Calculated properties

PBE0-D3(BJ) on r2SCAN+rVV10 geometries gives one Ne atom in organosilicate glass (SiCOH) with CH2 as a quarter of its bridges (modelled as Si32C16O48H32) (at one cell's lowest site, centred 2.53 Å from the nearest atom of the undisturbed glass, closest contact Ne to H 2.58 Å) (remark: not checked against measurements; the glass is a bond-switching model) an E<sub>sol</sub> (vs. free gas, < 0 if bound) of -0.08 eV.
rev-vdW-DF2 on r2SCAN+rVV10 geometries predicts that one CH4 molecule in low-density amorphous SiO<sub>2</sub> (at one cell's lowest site, centred 3.45 Å from the nearest atom of the undisturbed glass, closest contact H to O 2.93 Å) (remark: not checked against measurements; the glass is a bond-switching model) has an E<sub>sol</sub> (vs. free gas, < 0 if bound) of -0.33 eV.
PBE0-D3(BJ) on r2SCAN+rVV10 geometries gives one NH3 molecule in hydrogenated amorphous carbon with 36 atomic percent hydrogen (simulated as C<sub>96</sub>H<sub>54</sub>) (at one cell's lowest site, centred 2.57 Å from the nearest atom of the undisturbed glass, closest contact H to H 2.25 Å) (remark: not checked against measurements; the glass is a bond-switching model; for the intact gas, which may also react with the glass) an E<sub>sol</sub> (vs. free gas, < 0 if bound) of -0.46 eV.
r2SCAN gives vacancy-trapped boron in cubic iridium (Fm-3m, cubic) (B next to 5 Ir, including the vacancy's formation, B taken from α-rhombohedral B) (remark: not checked against measurements) a solution energy without ZPE correction of 1.47 eV.
rev-vdW-DF2 on r2SCAN+rVV10 geometries predicts that one Kr atom in vitreous HfSiO<sub>4</sub> (at one cell's lowest site, centred 2.97 Å from the nearest atom of the undisturbed glass, closest contact Kr to O 3.08 Å) (remark: not checked against measurements; a learned potential made the glass) has an E<sub>sol</sub> (vs. free gas, < 0 if bound) of -0.12 eV.
r2SCAN predicts that Au on Ta's site in Ta2N (P-31m) (remark: not checked against measurements) has an Au impurity formation energy, referenced to bulk Au and bulk Ta of 3.44 eV.
RPBE on rescaled r2SCAN geometries predicts that F trapped at a vacancy of Co in CoSi (P213) (F next to 1 Si, including the vacancy's formation, F taken from HF with release of H2, removed Co referred to the pure element) (remark: not checked against measurements) has a solution energy without ZPE correction of 4.26 eV and an energy of dissolution (r2SCAN ZPVE included) of 4.20 eV.
r2SCAN+rVV10 predicts that one N2 molecule in vitreous Si<sub>2</sub>N<sub>2</sub>O (at one cell's lowest site, centred 2.62 Å from the nearest atom of the undisturbed glass, closest contact N to N 2.71 Å) (remark: not checked against measurements; a learned potential made the glass; for the intact gas, which may also react with the glass) has an E<sub>sol</sub> (vs. free gas, < 0 if bound) of 0.24 eV and a zero-point energy correction to the solution energy of 0.05 eV.